Simulation summary

PET-MAD-S 1.6+D3(BJ) (machine-learned potential) predicts that the (11-20) surface of CsAuF6 (R-3) (4.0 Å film) has a γ$_{surf}$ of 0.18 J/m^2.
DFT-r2SCAN gives orthorhombic HgKSnTe$_4$Tl (I222) a calculated density of 6.479 g/cm^3, a mean NN distance of 3.013 Å, an a-axis lattice constant of 7.360 Å, a length of lattice vector b of 8.593 Å, a cell length c of 8.698 Å and a mean Tl–neighbor distance (10 nearest neighbors) of 3.678 Å.
HISS predicts that a neutral Sb vacancy (4-fold site) in Ba2Pd4GaSb3 (P-4m2) (30-atom cell) has an electronic density of states near the Fermi level (within about 0.4 eV) of 0.452 states/eV per atom.
DFT-HSE06 gives a (010)-oriented surface of orthorhombic AgCa$_6$Ga$_5$ (Cmmm) (15.3-Å-thick slab) (remark: doubtful: the cells may differ in a second way, such as a distortion that only some of them made, so their differences needn't come from the stated change) an electronic density of states near the Fermi level (within about 0.2 eV) of 0.370 states/eV per atom.
DFT-HSE06 gives tetragonal AlIr$_2$TiY (I$\bar{4}$m2) an electronic density of states near the Fermi level (within about 0.2 eV) of 0.530 states/eV per atom.
rev-vdW-DF2 predicts that a freestanding sheet of monoclinic ordered Hf$_{0.5}$Zr$_{0.5}$S$_2$ (C2/m) (1 monolayer) has an ionization energy of 6.66 eV.
MACE-MPA-0+D3(BJ) (machine-learned potential) predicts that As substituting for S (site 1 of 5) in Sn3Pt2S10 (C2/m) (1 in 30) has a substitution energy of 1.69 eV.
PET-OMat-S (machine-learned potential) gives rhombohedral Cu$_3$Si$_2$ (R$\bar{3}$m) an E$_f$ of 0.07 eV per atom.
DFT-HSE06 gives a neutral Te-on-Sb antisite in monoclinic SbTe$_5$ (P2/m) (48-atom simulation cell, Sb-rich chemical potentials) (remark: doubtful: it includes the strain energy of another functional's geometry) an energy of formation of -0.02 eV.
HSE06+D3(BJ) predicts that a sheet of ZrTiS2Se2 (P2/m) (2 layers) has a calculated minimum vertical band gap of 0.693 eV.
DFT-HSE06 predicts that a (010)-oriented surface of durangite (AlAsFNaO$_4$) (8.5-Å-thick slab) has a calculated minimum vertical band gap of 1.623 eV.
HSE12s+SOC gives the (100) surface of BaCuBSe3 (C2/m) (5.1 Å film) an EA of 2.70 eV.
DFT-PBEsol predicts that hexagonal Al$_6$Cu$_3$LiNi$_2$Y$_6$ (P$\bar{6}$) has an E$_f$ of -0.47 eV per atom.
DFT-PBEsol gives tetragonal Pt$_5$Ru$_3$ (P4/mmm) a min. optical phonon freq. at Γ (imag. as negative) of 49.41 cm⁻¹.
DFT (LDA) gives the (100) surface of Sn2Te5 (C2/m) (5.8 Å film) an ionization energy of 4.74 eV.
OFR2 gives a neutral Cd-site vacancy (site 2 of 3) in orthorhombic As$_4$Cd$_5$Rb$_2$ (Cmcm) (relative to the pure elements, supercell of 44 atoms) (remark: doubtful: it includes the strain energy of another functional's geometry) an energy of formation of 1.39 eV.